crystal & system & theory & remark & most-stable-site segregation energy, bulk RuAl same-site reference, negative when bound [eV] \\
\hline
Sn substituting for Ru at the Σ3 (112)[1$\bar{1}$0] symmetric tilt grain boundary in CsCl-type RuAl & 1.15 at/nm² of solute & DFT-PBEsol & not checked against measurements & -0.67 \\